DFT results

- HfN (Fm-3m), on the lattice of InN: GGA-PBE density of states within about 0.2 eV of the Fermi level 0.360 states/eV per atom, mean Fermi velocity 9.576 10⁵ m/s, shear modulus (Hill average) 102.7 GPa, Young's modulus (Hill average) 251.6 GPa, elastic constant C11 308.4 GPa, elastic constant C12 74.28 GPa [measured: unstrained HfN (NaCl type, Fm-3m): Young's modulus = 464 GPa; unstrained HfN (cubic, Fm-3m): shear modulus = 202 GPa; unstrained HfN (rock salt, Fm-3m): C11 = 679 GPa, C12 = 119 GPa]
- TiSn3Se8 (#12), -1% biaxial strain parallel to (100): DFT-LDA (remark: doubtful) density of states within about 0.4 eV of the Fermi level 0.246 states/eV per atom